According to DFT (PBEsol), MoNi4 (space group R-3m, rhombohedral) has a formation energy of 0.12 eV per atom.
At the N12 level, TaNb3B2C2 (space group Cm, monoclinic) shows a formation energy of -0.46 eV per atom.
At the MACE-MPA-0 (machine-learned potential) level, ZrNi3B (space group Pm-3m) shows a formation energy of -0.35 eV per atom.
According to N12, AgCd2AlSe4 (space group I-42m, tetragonal) has a formation energy of -0.52 eV per atom.
At the HSE06 hybrid DFT level, Cs3RbAg2P2 (space group Pm, monoclinic) shows a formation energy of -0.33 eV per atom.
According to r2SCAN meta-GGA, W2S5O (space group C2/m, monoclinic) has a formation energy of -0.51 eV per atom.
At the mBEEF level, Sn3Si4C3 (space group R3m, rhombohedral) (remark: doubtful: it includes the strain energy of another functional's geometry) shows a formation energy of 0.64 eV per atom.
At the DFT (PBEsol) level, ZnBiI (space group Cmcm, orthorhombic) (remark: doubtful: it includes the strain energy of another functional's geometry) shows a formation energy of -0.27 eV per atom.
At the SevenNet-0 (machine-learned potential) level, W3Si5Ge (space group C2, monoclinic) shows a formation energy of -0.31 eV per atom.
According to PET-OMAD-S (machine-learned potential), Y3ZrTi2N6 (space group C2/m, monoclinic) has a formation energy of -1.87 eV per atom.
According to DFT (PBEsol), ScTiCu (space group P4/nmm, tetragonal) has a formation energy of -0.11 eV per atom.
According to DFT-LDA, MgYCu2 (space group P63/mmc) has a formation energy of -0.22 eV per atom.
At the DFT (PBEsol) level, PdAgO2 (space group Pmna, orthorhombic) (remark: doubtful) shows a formation energy of -0.32 eV per atom.
According to r2SCAN meta-GGA, WRuCoPt (space group Pmmm) has a formation energy of -0.08 eV per atom.
At the r²SCAN+D3(BJ) level, Ba3La4O9 (space group R32) shows a formation energy of -3.33 eV per atom.
At the DFT-LDA level, NbRuCu4 (space group F-43m) shows a formation energy of -0.01 eV per atom.
According to DFT (PBEsol), Li2SiS3 (space group Cc) has a formation energy of -1.08 eV per atom.
According to MACE-MPA-0 (machine-learned potential), TiAuGa2 (space group P4/mmm) has a formation energy of -0.42 eV per atom.
According to rev-vdW-DF2, NbV2Si6 (space group C222) (remark: doubtful: it includes the strain energy of another functional's geometry) has a formation energy of -0.41 eV per atom.
According to r2SCAN meta-GGA, Sn2Ge4SiC (space group Fmm2, orthorhombic) has a formation energy of 0.32 eV per atom.
At the PET-OMat-S (machine-learned potential) level, WTi2SiC4 (space group P3m1, trigonal) shows a formation energy of 0.04 eV per atom.
At the r²SCAN-L level, Mo2Si (space group I4/mcm, tetragonal) shows a formation energy of -0.26 eV per atom.
According to DFT (PBEsol), Cd2Zn5O7 (space group R3m, rhombohedral) has a formation energy of -1.30 eV per atom.
According to SevenNet-0 (machine-learned potential), Sn2Ge3Si3 (space group R3m, rhombohedral) has a formation energy of 0.08 eV per atom.
At the r2SCAN meta-GGA level, In3P2As (space group Pmn21, orthorhombic) shows a formation energy of -0.37 eV per atom.
According to SevenNet-l3i5 (machine-learned potential), Ca4Ga6O13 (space group I-43m, cubic) has a formation energy of -2.27 eV per atom.
At the DFT-LDA level, Au2CuSn (space group R3m, rhombohedral) (remark: doubtful: it includes the strain energy of another functional's geometry) shows a formation energy of -0.03 eV per atom.
At the optB86b-vdW level, InGa2Al3As4Bi2 (space group Cm, monoclinic) (remark: doubtful: it includes the strain energy of another functional's geometry) shows a formation energy of -0.15 eV per atom.
At the r²SCAN-L level, Hf2RhAg3 (space group P4mm, tetragonal) shows a formation energy of -0.21 eV per atom.
According to DFT (PBEsol), BiCuO2 (space group P63/mmc, hexagonal) has a formation energy of -0.87 eV per atom.
At the r2SCAN meta-GGA level, Lu2ZrIn (space group P4/mmm, tetragonal) shows a formation energy of -0.28 eV per atom.
At the LAK level, SrH2PbO2Cl2 (space group Cm, monoclinic) (remark: doubtful: it includes the strain energy of another functional's geometry) shows a formation energy of -1.92 eV per atom.